Calculated properties

## NH2/NH-terminated β-Si3N4(0001) (6.0 NH2/nm², 6.0 NH/nm²), etch step (*N)2(*NH)Ti(NH2) + HCl(g) → (*N)2(*NH)TiCl + NH3(g) (HCl replacing NH2; Ti in place of the reacting Si atom), lateral cell size: 1.50 nm²
r²SCAN+rVV10 results
remark: this method missed its lab check on barriers; a higher saddle may lie on the way; the saddle covers only a later part of the step; the saddle covers only part of the step
backward barrier from the surface-bound products: 0.12 eV

## α-SiO2 (quartz) (10-10) with 7.6 vicinal Si–OH per nm², etch step (*O)SiF3 + HF(g) + H2O(g) → *OH + H2O(g) + SiF4(g) (HF breaking the last Si-O back bond, with H2O as the proton's relay; once the site has reacted with 2 HF), lateral cell size: 1.31 nm²
RPBE//r²SCAN+rVV10 results
remark: r2SCAN+rVV10 missed its lab check on barriers; a higher saddle may lie on the way; a lower path may exist; the saddle covers only a later part of the step; the saddle covers only part of the step
backward barrier from the surface-bound products: 1.49 eV